DD-PBE0 on HSE06 geometries gives substitutional Hg in alpha-germanium (at the measured lattice, charge -1, spin 1/2, about Cs symmetry, nucleus: Ge with 4 Ge at 2.44 to 2.46 Å, 6.23 Å from the atom with the most spin, mean of 2 alike) (remark: probably depends on the cell's size; sensitive to the k-mesh; the isotropic part lacks core polarization) an isotropic ⁷³Ge hyperfine constant of -4.05 MHz and a ⁷³Ge anisotropic hf coupling A_aniso (A∥ = A_iso + 2A_aniso) of -1.74 MHz.